| crystal | symmetry | case | theory | remark | result |
|---|---|---|---|---|---|
| InGaZnO4 | P2/m, No. 10 | V_O-V_O, cation-ordered structure, O site coordinated by 1 Ga + 3 In (mean distance 2.15 Å) and O site coordinated by 1 Ga + 3 In (mean distance 2.15 Å), total magnetic moment 1 μB for q = +3 and 0 μB for q = +2 | HISS | one charge is never the lowest (negative U); an unsure charge correction; such values missed their lab check | vertical PL energy, conduction band electron captured by the defect at q = +3 0.89 eV; vertical absorption energy for exciting an electron from the defect at charge +2 to the conduction band 3.16 eV; vertical emission energy for recombination of a valence band hole with the defect in charge state +2 0.88 eV; vertical excitation energy from the VBM to the defect level, initial charge state +3 3.15 eV |
| baddeleyite-type HfO2 | - | V_O, O site, CN = 4 (Hf), d_avg = 2.20 Å, M = 1 μB (q = +1), 0 μB (q = 0), metastable at q = +1 | r2SCAN meta-GGA | such energies were too low in their lab check | vertical PL energy, conduction band electron captured by the defect at q = +1 0.71 eV; vertical absorption energy for exciting an electron from the defect at charge 0 to the conduction band 2.59 eV |
| 4H-SiC | - | Au_i, μ_tot(q = +1) = 0 μB, μ_tot(q = 0) = 1 μB, q = +1 in a metastable atomic configuration | r2SCAN meta-GGA | one charge is never the lowest (negative U); such energies were too low in their lab check | vertical PL energy, conduction band electron captured by the defect at q = +1 0.40 eV; vertical absorption energy for exciting an electron from the defect at charge 0 to the conduction band 1.71 eV; vertical emission energy for recombination of a valence band hole with the defect in charge state 0 0.90 eV; vertical excitation energy from the VBM to the defect level, initial charge state +1 2.21 eV |
| alpha-quartz SiO2 | - | Cu_i, μ_tot(q = 0) = 1 μB, μ_tot(q = -1) = 0 μB, q = -1 in a metastable atomic configuration | HISS | one charge is never the lowest (negative U); such values missed their lab check | vertical PL energy, conduction band electron captured by the defect at q = 0 0.64 eV; vertical absorption energy for exciting an electron from the defect at charge -1 to the conduction band 3.93 eV; vertical emission energy for recombination of a valence band hole with the defect in charge state -1 5.05 eV; vertical excitation energy from the VBM to the defect level, initial charge state 0 8.33 eV |
| Si-I | - | Au_Si-C_Si, μ_tot(q = +1) = 0 μB, μ_tot(q = 0) = 1 μB | HSE06 hybrid DFT | such energies were too low in their lab check | vertical PL energy, conduction band electron captured by the defect at q = +1 0.78 eV; vertical absorption energy for exciting an electron from the defect at charge 0 to the conduction band 0.98 eV; vertical emission energy for recombination of a valence band hole with the defect in charge state 0 0.16 eV; vertical excitation energy from the VBM to the defect level, initial charge state +1 0.37 eV |
| diamond (C) | - | Mo_C, μ_tot(q = +1) = 1 μB, μ_tot(q = 0) = 2 μB | HSE06 hybrid DFT | such energies were too low in their lab check | vertical PL energy, conduction band electron captured by the defect at q = +1 4.39 eV; vertical absorption energy for exciting an electron from the defect at charge 0 to the conduction band 4.59 eV; vertical emission energy for recombination of a valence band hole with the defect in charge state 0 0.71 eV; vertical excitation energy from the VBM to the defect level, initial charge state +1 0.91 eV |
| beta-Ga2O3 | C2/m | Te on O's site, on the O site with 3 Ga neighbours at a mean 1.91 Å, net spin 0 μB at charge +2 and 1 μB at charge +1 | HSE06 hybrid DFT | a lower electronic state was found; one charge is never the lowest (negative U); such energies were too low in their lab check | vertical PL energy, conduction band electron captured by the defect at q = +2 0.10 eV; vertical absorption energy for exciting an electron from the defect at charge +1 to the conduction band 3.67 eV |
| monoclinic ZrO2 | P21/c | Os on Zr's site, net spin 3 μB at charge +1 and 2 μB at charge 0 | DD-r²SCAN | the host also self-traps holes; such values missed their lab check | vertical emission energy for recombination of a valence band hole with the defect in charge state 0 2.26 eV; vertical excitation energy from the VBM to the defect level, initial charge state +1 4.00 eV |
| β-Si3N4 | - | C_i, μ_tot(q = +4) = 0 μB, μ_tot(q = +3) = 1 μB | DD-r²SCAN | an unsure charge correction; such values missed their lab check | vertical PL energy, conduction band electron captured by the defect at q = +4 5.13 eV; vertical excitation energy from the VBM to the defect level, initial charge state +4 1.82 eV |
| alpha-Al2O3 | R-3c, No. 167 | Rh_i, μ_tot(q = +2) = 1 μB, μ_tot(q = +1) = 2 μB | HSE06 hybrid DFT | such energies were too low in their lab check | vertical PL energy, conduction band electron captured by the defect at q = +2 2.48 eV; vertical absorption energy for exciting an electron from the defect at charge +1 to the conduction band 5.73 eV; vertical emission energy for recombination of a valence band hole with the defect in charge state +1 2.38 eV; vertical excitation energy from the VBM to the defect level, initial charge state +2 5.63 eV |
| zinc-blende SiGe | - | Co_i, atomically ordered alloy, net magnetization 2 μB/cell (q = +1), 3 μB/cell (q = 0) | HISS | such values missed their lab check | vertical PL energy, conduction band electron captured by the defect at q = +1 0.06 eV; vertical absorption energy for exciting an electron from the defect at charge 0 to the conduction band 0.08 eV; vertical emission energy for recombination of a valence band hole with the defect in charge state 0 1.27 eV; vertical excitation energy from the VBM to the defect level, initial charge state +1 1.29 eV |
| wurtzite AlN | P63mc | interstitial H, net spin 1 μB at charge 0 and 0 μB at charge -1 | DD-r²SCAN | one charge is never the lowest (negative U); such values missed their lab check | vertical PL energy, conduction band electron captured by the defect at q = 0 2.24 eV; vertical absorption energy for exciting an electron from the defect at charge -1 to the conduction band 5.05 eV; vertical emission energy for recombination of a valence band hole with the defect in charge state -1 1.60 eV; vertical excitation energy from the VBM to the defect level, initial charge state 0 4.41 eV |
| bixbyite In2O3 | - | O_i, μ_tot(q = -1) = 1 μB, μ_tot(q = -2) = 0 μB | r2SCAN meta-GGA | one charge is never the lowest (negative U); the host also self-traps holes; such energies were too low in their lab check | vertical emission energy for recombination of a valence band hole with the defect in charge state -2 0.67 eV |
| wurtzite GaN | P63mc, No. 186 | In_Ga-V_N, μ_tot(q = +3) = 0 μB, μ_tot(q = +2) = 1 μB | DD-r²SCAN | such values missed their lab check | vertical PL energy, conduction band electron captured by the defect at q = +3 2.52 eV; vertical excitation energy from the VBM to the defect level, initial charge state +3 1.17 eV |